Simulation summary

We ran DFT (PBEsol) on a (100)-oriented Pt$_2$NiCu$_3$ surface [C2/m] (11.7 Å film) and found that its density of states within about 0.2 eV of the Fermi energy is 0.741 states/eV per atom.

We ran r2SCAN meta-GGA on Ir$_2$Co$_8$NiPt [C2] (remark: doubtful: it includes the strain energy of another functional's geometry) and found that its enthalpy of mixing ΔH$_{mix}$ from the C2 end members IrCo$_4$Ni and IrCo$_4$Pt is 1.882 meV per atom.

We ran HSE06 hybrid DFT on a silicon atom occupying an aluminum lattice site (7-fold site) in Mg$_3$Ag$_2$Al$_7$ [R$\bar{3}$m] (1 in 28) and found that its ΔE$_{sub}$ is 0.36 eV.

When Si substituting for Ga in Nb10Ga6C [P-31m] (1 in 12) is calculated with SG4 (remark: doubtful: it includes the strain energy of another functional's geometry), the ΔE$_{sub}$ is -1.12 eV.